1. Sc3IrZn3Ge2 in P-62m: r2SCAN real part of the dielectric constant at a wavelength of 633 nm 2.5, dielectric loss factor ε″ at 633 nm wavelength 20
2. Rh4Sn3Bi in Pm: r2SCAN real part of the dielectric constant at a wavelength of 633 nm -1.3, dielectric loss factor ε″ at 633 nm wavelength 17
3. CaLaPdAu in Amm2: r2SCAN real part of the dielectric constant at a wavelength of 633 nm -0.35, dielectric loss factor ε″ at 633 nm wavelength 11
4. AlInCu2Ni2Zr2 in P-4m2: r2SCAN real part of the dielectric constant at a wavelength of 633 nm 2.5, dielectric loss factor ε″ at 633 nm wavelength 14
5. Zn4WNb in F-43m: r2SCAN real part of the dielectric constant at a wavelength of 633 nm 5.9, dielectric loss factor ε″ at 633 nm wavelength 20
6. Sn4AuSb in Cmcm: r2SCAN real part of the dielectric constant at a wavelength of 633 nm -30, dielectric loss factor ε″ at 633 nm wavelength 25
7. ScCuGe in P63mc: r2SCAN real part of the dielectric constant at a wavelength of 633 nm 19, dielectric loss factor ε″ at 633 nm wavelength 37
8. GaPt6Sr2Ge in C2/m: r2SCAN real part of the dielectric constant at a wavelength of 633 nm 1.6, dielectric loss factor ε″ at 633 nm wavelength 19